Calculated properties

Al$_{0.25}$Ga$_{0.75}$N with Si$_3$N$_4$ films on its polar faces, added Se atom (bonded to 2 Si at 2.29 to 2.30 Å and 1 Al at 2.38 Å; 1.4 Å into the amorphous Si3N4 from the interface at the metal face (0001) of Al0.25Ga0.75N) at an N dangling bond (backed by two Si and one Al) with Se in place of the N (charge +2; 1.4 Å into the amorphous Si3N4 from the interface at the metal face (0001) of Al0.25Ga0.75N) in a stack / r²SCAN ΔSCF on HSE06 geometries (remark: atoms' shifts narrowly missed their lab check; one small model of the interface; includes a wider rearrangement of the stack; its carriers may lie in a trap of the stack's own; a bond of the stack has broken) / Se 3d binding energy relative to gas-phase H$_2$Se (solid referenced to the Al$_{0.25}$Ga$_{0.75}$N valence band maximum, gas to the vacuum level) -8.73 eV